organosilicate glass (SiCOH) with two methyl groups to three Si (modelled as Si27C18O45H54), one HCl molecule, at one cell's lowest site, centred 2.92 Å from the nearest atom of the undisturbed glass, closest contact H to O 1.91 Å
functional: r2SCAN on r2SCAN+rVV10 geometries
remark: not checked against measurements; the glass is a bond-switching model
solution energy (relative to the free gas, negative if bound): -0.24 eV